DFT-PBE run on Ir1 Pt2 (001) [Immm, #71], 12.5 Å film finished: γ_surf = 1.88 J/m²
revPBE run on Ge1 Ni1 Pt1 Si1 (010) [Pmc21, #26], 12.0 Å film (remark: doubtful: it includes the strain energy of another functional's geometry) finished: γ_surf = 1.54 J/m²
DFT-PBEsol run on wurtzite mercuric telluride (10-10), 8.0 Å film finished: γ_surf = 0.15 J/m²
DFT-PBE run on Mo1 Re1 S2 Te2 (110) [Imm2, #44], 10.2 Å film finished: γ_surf = 0.41 J/m²